{"compound": "SiO₂(101) (α-cristobalite, 4.9 single silanols/nm²)", "system": "band of the torsion of OH bonded to Si (one mode per cell) at the reacting site before the step Hf-O-H* + HfCl4 → Hf-O-HfCl3* + HCl (earlier: HfCl4 binds at O-H and loses Cl as HCl, then H2O replaces the grafted group's Cl with OH, releasing HCl (three times)), A_cell = 1.6 nm²", "method": "DFT (PBEsol)", "remark": "such values missed their lab check in r2SCAN+rVV10", "ω_harm [1/cm]": 869}